Calculated properties

Task: estimate the r2SCAN+rVV10 result for NaPb2SbS4 [Fmm2].
Answer: ΔH_f -0.73 eV per atom

Q: What does DFT (r2SCAN) give for the lithium aluminum tungsten oxide LiAlWO5 [Cc]?
A: The ΔH_f is -2.61 eV per atom.

Q: What does r2SCAN+rVV10 give for Hg2GeSe4 [I-4]?
A: The ΔH_f is -0.29 eV per atom.

Q: What does DFT (r2SCAN) give for the cesium uranium niobium oxide CsUNbO6 [P2_1/c]?
A: The ΔH_f is -3.03 eV per atom.